Simulation summary

At the r2SCAN meta-GGA level, a neutral Ta vacancy in Ta4CuGa (I422) (24-atom cell) shows a mean outward shift of the defect site's first shell of neighbours of -0.006 Å and a largest shift of a host atom of 0.343 Å. According to r2SCAN meta-GGA, the neutral Ga vacancy (V_Ga) in Ga2 Mg1 Zn6 (Immm) (27-atom simulation cell) has a mean outward shift of the defect site's first shell of neighbours of -0.084 Å and a largest shift of a host atom of 0.213 Å. According to r2SCAN meta-GGA, the neutral Al vacancy (V_Al) (site 4 of 4) in ordered In0.125Ga0.25Al0.625N (Pmm2) (32-atom simulation cell) has a mean outward shift of the defect site's first shell of neighbours of 0.139 Å and a largest shift of a host atom of 0.157 Å. At the DFT (PBEsol) level, the neutral Ag vacancy (V_Ag) in Ag1 Cu1 Fe1 O4 (Imma) (28-atom simulation cell) shows a mean outward shift of the defect site's first shell of neighbours of -0.021 Å and a largest shift of a host atom of 0.059 Å. At the r2SCAN meta-GGA level, a neutral Sn vacancy (site 1 of 3) in Sn3Si13 (Cm) (32-atom cell) shows a mean outward shift of the defect site's first shell of neighbours of -0.509 Å and a largest shift of a host atom of 1.294 Å. According to DFT (PBEsol), a neutral Eu vacancy in EuMn2As2 (P-3m1) (30-atom cell) has a mean outward shift of the defect site's first shell of neighbours of -0.017 Å and a largest shift of a host atom of 0.029 Å. At the r2SCAN meta-GGA level, a neutral Ta vacancy (site 2 of 2) in Zr3Ta2Ti3Si8 (Pm) (32-atom cell) shows a mean outward shift of the defect site's first shell of neighbours of -0.046 Å and a largest shift of a host atom of 0.095 Å. At the r2SCAN meta-GGA level, the neutral In vacancy (V_In) (site 6 of 8) in ordered InP0.625As0.375 (P3m1) (48-atom simulation cell) shows a mean outward shift of the defect site's first shell of neighbours of -0.163 Å and a largest shift of a host atom of 0.392 Å. At the DFT (PBEsol) level, a neutral Co antisite on the Ga site (Co_Ga) in Co1 Ga1 Ru1 Ta1 (F-43m) (32-atom simulation cell) (remark: doubtful) shows a mean outward shift of the defect site's first shell of neighbours of 0.036 Å and a largest shift of a host atom of 0.060 Å. At the r2SCAN meta-GGA level, a neutral Pt-on-Ge antisite (site 1 of 3) in Ca2Pt3AgGe4 (P-4m2) (30-atom cell) shows a mean outward shift of the defect site's first shell of neighbours of 0.134 Å and a largest shift of a host atom of 0.141 Å. According to r2SCAN meta-GGA, a neutral O vacancy (2-fold site) in ScNiAlO4 (Imma) (28-atom cell) (remark: not the ground state; doubtful: a label or description may not fit the structure that was computed) has a mean outward shift of the defect site's first shell of neighbours of 0.005 Å. According to r2SCAN meta-GGA, the neutral B vacancy (V_B) (site 2 of 2) in B2 Bi2 Rh6 Sn3 (P-62m) (26-atom simulation cell) has a mean outward shift of the defect site's first shell of neighbours of 0.036 Å and a largest shift of a host atom of 0.127 Å. According to r2SCAN meta-GGA, the neutral In vacancy (V_In) (next to 4 P) in ordered In0.8Ga0.2P0.8As0.2 (I-4m2) (30-atom simulation cell) has a mean outward shift of the defect site's first shell of neighbours of -0.086 Å and a largest shift of a host atom of 0.199 Å. According to r2SCAN meta-GGA, a neutral P antisite on the Sn site (P_Sn) (3-fold site) in P4 Sn3 (R-3m) (28-atom simulation cell) has a mean outward shift of the defect site's first shell of neighbours of -0.180 Å and a largest shift of a host atom of 0.204 Å. According to r2SCAN meta-GGA, the neutral C vacancy (V_C) (site 3 of 4) in ordered Ge3.5Si1.5C2 (Cm) (42-atom simulation cell) has a mean outward shift of the defect site's first shell of neighbours of -0.238 Å and a largest shift of a host atom of 1.185 Å. According to r2SCAN+rVV10, the neutral S vacancy (V_S) (site 1 of 6) in Nb1 S3 Se1 W1 (P3m1) (48-atom simulation cell) has a mean outward shift of the defect site's first shell of neighbours of -0.040 Å and a largest shift of a host atom of 0.041 Å.